Computed values

Q: What does SevenNet-0 (machine-learned potential) give for Nb2P2SeS (C2)?
A: The ΔH_mix relative to NbPSe (Immm) and NbPS (Immm) is 13.89 meV per atom.